Calculated properties

| Compound | System | Functional | Remark | log10 of the desorption rate constant of the gaseous product in s⁻¹ at 250 °C | log10 of the reactive sticking probability at 250 °C |
|---|---|---|---|---|---|
| amorphous SiO2 with 4.1 OH per 100 Å² of surface | reaction C2H2N3* + H2 → triazole + H* at a full inhibitor layer of 1,2,4-triazole (bound by triazole + OH* → C2H2N3* + H2O; 3.4 per nm²), A = 1.45 nm², P = 10 Pa | transition-state theory on r2SCAN+rVV10 | this method missed its lab check on layers' densities and losses; one patch of a glass that a learned potential made; the slab has a lower form | 10.7 | -15.5 |